## R-3m CdCl2(0001) on F-43m GaN(110), fit 4
r²SCAN+rVV10 results
interface separation energy: 0.297 J m-2
d_min (film–substrate): 2.98 Å
interface dipole Δ: -0.481 eV